DFT-r2SCAN gives a (0001)-oriented surface of hexagonal WSi2 (6.6 Å film) a work function φ of 4.28 eV. As measured, WSi2 (I4/mmm) has a work function of 4.7 eV (300 K).
RPBE gives a (0 1 0)-oriented surface of TaW in Cmmm, No. 65 (11.6 Å film) a work function φ of 4.67 eV.
revPBE gives a (1 1 1)-oriented surface of AuCu3-type LaPb3 (5.7 Å film) a work function φ of 3.17 eV.
DFT-PBE gives a (0 1 0)-oriented surface of WSiGe in Cmmm, No. 65 (8.0 Å film) a work function φ of 4.43 eV.
DFT-PBE predicts that the (110) surface of B2 HfCo in Pm-3m (6.7 Å film) has a work function φ of 4.00 eV.
DFT (LDA) gives the (100) surface of LaNi2P2 in I4/mmm (7.9 Å film) a work function φ of 4.06 eV.
vdW-DF-cx predicts that a (1 0 0)-oriented surface of CaGa in Cmcm, No. 63 (7.9 Å film) has a work function φ of 2.28 eV.
DFT-PBEsol gives a (1 1 1)-oriented surface of fluorite-type PtAl2 (10.2 Å film) a work function φ of 4.27 eV.